Calculated properties

[ωB97M-V//r²SCAN+rVV10] amorphous Ta2O5 with 4.7 OH per nm², reaction HfCp(OMe)3 → HfC8H14O3(H)* (in which the surface's O-H bond parts, with what it took from the surface in brackets; HfCp(OMe)3 = (cyclopentadienyl)trimethoxohafnium), 1.27 nm² cell (remark: not checked against measurements; one patch of a glass that a learned potential made; the slab has a lower form): final-state energy with products adsorbed, relative to reactants at infinite separation = -2.40 eV
[r2SCAN] glassy InGaZnO₄, O atom (bonded to 3 In and 1 Zn; 2.67 Å from the defect) at an O vacancy (charge 0; the missing O was bonded to 2 In, 1 Ga and 1 Zn; nearest metals In at 2.1 Å, Zn at 2.2 Å, In at 2.3 Å, Ga at 2.4 Å and Zn at 3.3 Å) (remark: not checked against measurements; a learned potential made the glass; with the core hole its sign may differ): O 1s binding energy shift without final-state effects, relative to the O average in the defect-free film = 0.27 eV, defect-induced initial-state shift in the O 1s binding energy of the same atom = 0.02 eV
[r²SCAN+rVV10] isolated slab with 8 metal-atom layers built from bulk P21/c Hf₀.₅Zr₀.₅O₂ in the (1̄11) orientation, Hf and Zr in alternate planes, with 4 H2O taken up on each face per 44 Å² cell (remark: not checked against measurements; some molecules are loosely bound and turn easily; sensitive to the arrangement of H): mean M–(μ_3-O) bond distance on the face with the higher vacuum energy level = 2.13 Å, mean net atomic charge from Bader analysis for oxygen bonded to 3 cations at the surface with the higher vacuum energy level = -1.32 e, mean M–(μ_4-O) bond distance on the face with the higher vacuum energy level = 2.18 Å, mean net atomic charge from Bader analysis for oxygen bonded to 4 cations at the surface with the higher vacuum energy level = -1.35 e, avg. bond length of OH bound to 1 cation (higher-E_vac face) = 2.17 Å, mean QTAIM charge of OH bonded to 1 cation at the surface with the higher vacuum energy level = -0.70 e
[r²SCAN+rVV10] ZnO, layered hexagonal, buckling suppressed by constraint, Sr dopant on 16.7% of cation sites, stress-free, one quasi-random Zn40Sr8O48 cell: effective coordination number of Zn = 4.0, mean bond length around Zn = 2.011 Å, effective coordination number of Sr = 4.9, mean bond length around Sr = 2.384 Å, effective coordination number of O = 3.7, mean bond length around O = 2.029 Å
[rev-vdW-DF2 on r²SCAN+rVV10 geometries] one molybdenum atom on an unsupported 1H-MoTe₂ monolayer with a pair of tellurium vacancies stacked directly above one another in the two faces (remark: the same calculation in r2SCAN+rVV10 missed its lab check; the top is a crossing of two electronic states): penetration transition-state energy vs. free atom = -4.37 eV, relative energy of the pass-through transition state (zero: adatom on pristine sheet) = -3.18 eV
[PBE0-D3(BJ) on a saddle from the learned potential OrbMol-v2] the gas-phase addition MoO2I2 + NH3 → Mo(NH2O)(OH)I2 (remark: not checked against measurements; DFT didn't confirm this saddle): singlet TS electronic energy with respect to the isolated reactants = 332.5 kJ mol⁻¹
[HSE06 (partly with r²SCAN force constants) + T-matrix and Boltzmann transport] zinc-blende InP (space group F-43m), V on In's site, neutral, 2 unpaired electrons, 1e20 defects/cm³, 300 K, relaxation-time approximation (remark: the same calculation in r2SCAN missed its lab check; leaves out scattering by the defect's spin or reorientation): frequency at which the cumulative κ_L reaches 50% of its total = 1.3 THz, phonon MFP at 50% thermal conductivity accumulation = 600 nm
[optB88-vdW//rev-vdW-DF2] (CH₃)₃CNH₂* dissociation to CH₃C(CH₂)(CH₃)NH₂* + H* at the (111) surface of copper (remark: not checked against measurements): ΔE of reaction with adsorbates at infinite separation = 0.89 eV
[detailed balance with unit sticking on optB88-vdW//rev-vdW-DF2] HN(CH3)2 adsorbed on Al/Rh-terminated RhAl(110) (remark: the same calculation in rev-vdW-DF2 missed its lab check on binding energies): log10(k_des/s⁻¹) at 200 °C = 5.3, log10(k_des/s⁻¹) at 300 °C = 7.2, log10(k_des/s⁻¹) at 400 °C = 8.6
[transition-state theory on ωB97M(2)//ωB97M-V] gas-phase reaction BEt3 → BHEt2 + C2H4 (remark: not checked against measurements): log10(k∞/s⁻¹) at 200 °C = -3.7, log10(k∞/s⁻¹) at 300 °C = -0.8, log10(k∞/s⁻¹) at 400 °C = 1.2
[r²SCAN+rVV10//rev-vdW-DF2] solid Bi(OtBu)3, molecular crystal, space group P63, 6 formula units per primitive cell (remark: the same calculation in rev-vdW-DF2 missed its lab check on differences between like compounds; melting and decomposition are ignored): log₁₀(P_sat/Pa) at 25 °C = -3.7, log₁₀(P_sat/Pa) at 75 °C = -0.7, log₁₀(P_sat/Pa) at 125 °C = 1.6, log₁₀(P_sat/Pa) at 175 °C = 3.4, equilibrium sublimation temperature at p = 1 Torr = 411 K
[r²SCAN+rVV10//rev-vdW-DF2] CH₃CH₂CH₂N(CH₃)CH₃ on Ni/Si-terminated NiSi(111) (remark: the same calculation in rev-vdW-DF2 missed its lab check on binding energies): G_ads (harmonic), 10 Pa, 200 °C = -0.21 eV, G_ads (harmonic), 10 Pa, 300 °C = 0.07 eV, G_ads (harmonic), 10 Pa, 400 °C = 0.35 eV
[B3LYP-D4/C-PCM] third transition state in the aqueous cleavage of the Ga-O bond of Ga(OH)2(H2O)-OGa(OH)2(H2O) (a cluster model of Ga2O3) by HO2⁻ (keeping its O-O bond), 3 further explicit waters, etchant at 1 mol/L, a path on which the metal first binds the new group; at this point: 2 H transfers: length of the Ga–O bond to the leaving group = 1.848 Å, magnitude of the imaginary frequency ν‡ = 804 1/cm
[rev-vdW-DF2] Al(N(CH3)2)2Cp adsorbed on Al-terminated θ-CuAl2(001): minimum Al(ads)-Al(surf) bond distance = 2.65 Å, minimum bond length from adsorbed-species nitrogen to surface aluminum = 2.02 Å, longest Al-N bond length in the adsorbate = 1.97 Å, longest C-N bond length in the adsorbate = 1.49 Å, Al-C bond length of the adsorbed species = 2.05 Å, longest intra-adsorbate C-C bond length = 1.47 Å
[optB88-vdW//rev-vdW-DF2] CH₃CH(CH₃)NCHCNC(CH₂)CH₂* + O* → CH₃CH(CH₂)NCHCNC(CH₂)CH₂* + OH* on Ni(111) (remark: the same calculation in rev-vdW-DF2 missed its lab check): activation barrier with respect to the separately adsorbed reactants = 1.55 eV
[r²SCAN+rVV10] bare (0001) face of ruthenium, reaction Ru(EtCp)(NC4H4) → C11H12NRu* + H* (by C-H scission; Ru(EtCp)(NC4H4) = (ethylcyclopentadienyl)(pyrrolyl)ruthenium) at a full inhibitor layer of bis(dimethylamino)dimethylsilane (bound by SiMe2(NMe2)2 → SiC6H17N2* + ½ H2; 1.9 per nm²), 1.57 nm² cell (remark: not checked against measurements): final-state energy with products adsorbed, relative to reactants at infinite separation = -0.03 eV